## Pd₂Ni₆N, (111) film, around 8 Å in thickness, indices relative to the ordered structure's axes, outermost Ni exchanged for V
HSE06 hybrid DFT results
calculated band-gap energy: 0.00 eV